Crystal, Case, Method, Remark, Result
low-density a-InGaZnO4 model with ρ = 4.75 g·cm⁻³, "O atom (bonded to 2 In, 1 Ga and 1 Zn; 2.49 Å from the defect) at an O vacancy holding two H (charge +2; as one H on metal and a hydroxyl; the missing O was bonded to 2 In and 1 Ga; nearest metals Ga at 1.7 Å, In at 2.0 Å, In at 2.4 Å, Ga at 3.3 Å and Zn at 3.8 Å)", r2SCAN meta-GGA, such values missed their lab check; a learned potential made the glass, ¹⁷O quadrupole coupling constant (C_Q) 3.30 MHz; asymmetry ηQ of the quadrupole coupling tensor 0.61
a-In–Ga–Zn–O with cation ratio In:Ga:Zn = 5:1:6, "O atom (bonded to 2 In and 2 Zn; 3.48 Å from the defect) at an O vacancy holding two H (charge 0; as two H on metals; the missing O was bonded to 1 In, 1 Ga and 1 Zn; nearest metals Zn at 1.9 Å, Ga at 1.9 Å, In at 2.3 Å, Zn at 3.4 Å and Zn at 3.5 Å)", LAK on r2SCAN geometries, such values missed their lab check; a learned potential made the glass, ¹⁷O quadrupole coupling constant (C_Q) 2.29 MHz
amorphous Ga-Zn oxide (Ga:Zn = 1:2), "O atom (bonded to 1 Ga and 2 Zn; 3.61 Å from the defect) at an O vacancy (charge +2; the missing O was bonded to 2 Ga and 2 Zn; nearest metals Zn at 1.6 Å, Zn at 2.1 Å, Ga at 2.4 Å, Ga at 2.9 Å and Zn at 3.1 Å)", LAK on r2SCAN geometries, such values missed their lab check; a learned potential made the glass; includes a lasting rearrangement of the glass, ¹⁷O quadrupole coupling constant (C_Q) 4.53 MHz
a-In–Ga–Zn–O with cation ratio In:Ga:Zn = 4:2:3, "O atom (bonded to 1 In, 1 Ga and 1 Zn; 2.78 Å from the defect) at interstitial H (charge -1; as a hydroxyl; nearest metals Zn at 2.3 Å, Ga at 2.3 Å, Zn at 2.6 Å, Zn at 2.7 Å and In at 2.7 Å)", r2SCAN meta-GGA, "such values missed their lab check; a learned potential made the glass; metals trap two of the electrons, and in HSE06 such forms are almost never as stable as charge +1", ¹⁷O quadrupole coupling constant (C_Q) 4.83 MHz; asymmetry ηQ of the quadrupole coupling tensor 0.24
a-In–Ga–Zn–O with cation ratio In:Ga:Zn = 1:1:2, "O atom (bonded to 1 Ga and 2 Zn; 1.91 Å from the defect) at interstitial H (charge -1; as a hydroxyl; nearest metals Zn at 2.3 Å, In at 2.5 Å, In at 2.8 Å, Zn at 2.8 Å and Ga at 3.1 Å)", HSE06 on r2SCAN geometries, "such values missed their lab check; a learned potential made the glass; it may ionize in a larger cell; metals trap two of the electrons, and in HSE06 such forms are almost never as stable as charge +1; includes a lasting rearrangement of the glass", ¹⁷O quadrupole coupling constant (C_Q) 3.65 MHz
a-In–Ga–Zn–O with cation ratio In:Ga:Zn = 1:3:2, "O atom (bonded to 1 In and 3 Ga at 1.94 to 2.23 Å), defect-free, quenched sample 3", HSE06 on r2SCAN geometries, "such values missed their lab check; a learned potential made the glass; the sign means little, as η is near 1", ¹⁷O quadrupole coupling constant (C_Q) -1.99 MHz
a-In–Ga–Zn–O with cation ratio In:Ga:Zn = 1:2:1, "O atom (bonded to 2 In and 1 Ga; 2.95 Å from the defect) at an O vacancy (charge +2; the missing O was bonded to 2 In and 1 Ga; nearest metals Ga at 2.0 Å, In at 2.0 Å, In at 2.9 Å, In at 3.4 Å and Ga at 3.5 Å)", LAK on r2SCAN geometries, such values missed their lab check; a learned potential made the glass; includes a lasting rearrangement of the glass, ¹⁷O quadrupole coupling constant (C_Q) 4.13 MHz
amorphous InGaO_x (In/Ga = 2/1), "O atom (bonded to 3 In; 3.74 Å from the defect) at interstitial H (charge -1; as a hydroxyl; nearest metals Ga at 2.3 Å, In at 2.6 Å, Ga at 2.7 Å, In at 3.0 Å and Ga at 3.5 Å)", LAK on r2SCAN geometries, "such values missed their lab check; a learned potential made the glass; it may ionize in a larger cell; metals trap two of the electrons, and in HSE06 such forms are almost never as stable as charge +1; includes a lasting rearrangement of the glass; the sign means little, as η is near 1", ¹⁷O quadrupole coupling constant (C_Q) -4.71 MHz